Compound, System, Method, Remark, Isotropic ¹⁰⁷Ag hyperfine coupling a [MHz], Axial ¹⁰⁷Ag hyperfine coupling b (A∥ = a + 2b) [MHz]
B4 ZnO, "complex formed by a Ga dopant on a Zn site and an Ag dopant on a Zn site, charge +1, spin 1/2, about C1 symmetry, nucleus: Ag with 4 O at 2.08 to 2.43 Å, part of the defect and with the most spin", DD-PBE0 on HSE06 geometries, "transition-metal guests' couplings missed their lab check; the orbital term is left out, and may be large", 76.8, 27.7
rutile (TiO2), "Ag dopant on a Ti site, charge -2, spin 1/2, about C2h symmetry, nucleus: Ag with 6 O at 2.10 to 2.30 Å, part of the defect and with the most spin", DD-PBE0 on HSE06 geometries, "transition-metal guests' couplings missed their lab check; the orbital term is left out, and may be large", 67.6, -31.5